{"formula": "the reaction Cu(P(CH3)3)Cp(g) + 1/2 chd(g) → Cu(s) + 1/2 C6H6(g) + CpH(g) + P(CH3)3(g)", "case": "chd: 1,3-cyclohexadiene", "xc": "CCSD(T) with measured sublimation enthalpies", "ΔH_rxn(298 K) [eV]": 0.15}
{"formula": "reaction W(C6H6)2(g) + 12/17 (CH3)3CNH2(g) → W(s) + 42/17 chd(g) + 6/17 N2(g)", "case": "chd: 1,3-cyclohexadiene", "xc": "CCSD(T) with measured sublimation enthalpies", "ΔH_rxn(298 K) [eV]": -0.35}
{"formula": "reaction Co(Me-amd)2(g) + 2/3 Si3H8(g) → CoSi2(s) + 2 CH3CHNCH3(g) + 2 HCN(g) + 11/3 H2(g)", "case": "Me-amd: N,N'-dimethylacetamidinate", "xc": "ωB97M-V with measured sublimation enthalpies and rev-vdW-DF2's formation energy of the solid", "remark": "this method missed its lab check", "ΔH_rxn(298 K) [eV]": 0.11}
{"formula": "reaction Pt(CH2CHCH2)2(g) + O3(g) → Pt(s) + 2 CH2CCH2(g) + O2(g) + H2O(g)", "xc": "ωB97M-V with measured sublimation enthalpies", "remark": "this method missed its lab check", "ΔH_rxn(298 K) [eV]": -3.16}